First-principles data

BLYP predicts that the orthorhombic InAu3Sn (100) surface (space group Pmmn) (slab thickness = 5.5 Å) (remark: doubtful) has a DOS near E_F (about ±0.2 eV) of 0.461 states/eV per atom.

r2SCAN gives a (110) film of LaO (about 10 Å thick) a DOS near E_F (about ±0.2 eV) of 0.664 states/eV per atom.

PBEsol gives a (001) film of Ca2PtAs2 (about 10 Å thick (on the ordered crystal's own axes), with P for the outermost As) a DOS near E_F (about ±0.2 eV) of 0.583 states/eV per atom.

HSE06 predicts that the monoclinic Pt5Cu (110) surface (space group C2/m) (slab thickness = 8.0 Å) has a DOS near E_F (about ±0.2 eV) of 0.740 states/eV per atom.

MS-PBEl gives the rhombohedral ordered W0.6Mo0.4 (0001) surface (space group R-3m) (slab thickness = 4.5 Å) a DOS near E_F (about ±0.2 eV) of 0.867 states/eV per atom.

PBEsol gives the orthorhombic La5AuSn2 (010) surface (space group Pbam) (slab thickness = 12.8 Å) a DOS near E_F (about ±0.2 eV) of 0.888 states/eV per atom.

N12 gives the hexagonal Zr2Fe3Si (10-10) surface (space group P63/mmc) (slab thickness = 12.8 Å) a DOS near E_F (about ±0.2 eV) of 0.870 states/eV per atom, a spin polarisation near the Fermi level of -21.98 % and a largest on-site spin moment of 2.093 μ_B.

PBEsol gives the monoclinic PdNi2Sn4 (001) surface (space group C2/m) (slab thickness = 10.1 Å) a DOS near E_F (about ±0.2 eV) of 0.577 states/eV per atom.